DFT results

When the Al₀.₄₃₇₅Ga₀.₅₆₂₅As₀.₃₇₅P₀.₆₂₅/Zn₀.₉₃₇₅Mg₀.₀₆₂₅S₀.₁₂₅Se₀.₈₇₅ heterojunction (substrate: Al₀.₇₅Ga₀.₂₅As(110)) is calculated with HSE06 + spin-orbit coupling, the valence band offset (Al₀.₄₃₇₅Ga₀.₅₆₂₅As₀.₃₇₅P₀.₆₂₅ relative to Zn₀.₉₃₇₅Mg₀.₀₆₂₅S₀.₁₂₅Se₀.₈₇₅) is 0.691 eV, the computed energy gap of Al₀.₄₃₇₅Ga₀.₅₆₂₅As₀.₃₇₅P₀.₆₂₅ is 1.934 eV and the computed energy gap of Zn₀.₉₃₇₅Mg₀.₀₆₂₅S₀.₁₂₅Se₀.₈₇₅ is 2.396 eV.
When boron replacing silicon at the interface between ZrSi₂(010) and Si(001) (0.42×10¹⁴ per cm²) is calculated with r²SCAN (remark: the contact is strongly strained; the reference site may not be converged; an idealized interface; this method failed its lab check), the energy of segregation from the silicon interior to the interface is -0.47 eV and the interfacial segregation energy relative to bulk ZrSi₂ is -0.75 eV.
We ran r2SCAN+rVV10 with HSE06 band edges on a film of InGaSb₂(100) [zincblende (110)] on rhombohedral InSe(0001) and found that its valence band offset (InGaSb₂ relative to InSe) is 1.20 eV and its conduction band offset (InGaSb₂ relative to InSe) is 0.19 eV.
We ran r²SCAN on largely disordered BaY on amorphous HfO2 with 7 O/nm² between them (remark: a learned potential made the glass; this method failed its lab check) and found that its gate electrode EWF is 3.326 eV.
We ran r2SCAN with HSE06 band edges on Os on AlSb(001) (remark: this method failed a lab check: a barrier's change between two contacts on one III–V crystal; this method failed a lab check: a barrier's change between two nitrides or other such compounds on Si or Ge) and found that its Schottky barrier Φ_n is 0.93 eV and its Schottky barrier Φ_p is 0.64 eV.
We ran r2SCAN with HSE06 band edges on the Pd₃Ni–a-HfSiO₄ interface (remark: a learned potential made the glass; doubtful) and found that its Schottky barrier Φ_p is 3.623 eV.
When Ga in place of Si at the interface of TiSi(010) on Si(110) (1.59×10¹⁴ per cm²) is calculated with r²SCAN (remark: an idealized interface; this method failed its lab check), the barrier height for electrons (Φ_B,n) is 0.40 eV and the Φ_Bp is 0.38 eV.
When a-Zr₀.₉Y₀.₁O₁.₉₅ on an AlGaAs₂ substrate is calculated with r²SCAN (remark: a learned potential made the glass; this method failed its lab check), the density ρ of the insulating film is 5.237 g/cm^3 and the relative permittivity of the insulating film at optical frequencies is 4.391.
We ran r2SCAN+rVV10 on TiIr₃(100)/SrTiN₂(001) (remark: this method failed a lab check: work of separation) and found that its work of separation is 2.06 J m⁻².
When Bi(011̄2) deposited on Rb₃AuO(110) is calculated with r2SCAN+rVV10 with HSE06 band edges (remark: this method failed a lab check: a barrier's change between two metals on one substrate), the Schottky barrier Φ_n is 0.56 eV and the Schottky barrier Φ_p is 0.42 eV.
When Cu₂ZnGeTe₄(100)/BiCuS₂(001) is calculated with r2SCAN+rVV10, the work of separation is 0.32 J m⁻², the shortest distance across the interface is 2.26 Å and the interfacial dipole is -0.26 eV.
We ran r2SCAN+rVV10 on Cr₂AlC(0001)/CaF₂(111) (remark: this method failed a lab check: work of separation) and found that its work of separation is 0.71 J m⁻².